{"formula": "Ag2GaInTe4", "sg": "I-4, #82", "xc": "DFT-r2SCAN", "electronic permittivity by r2SCAN": 9.84}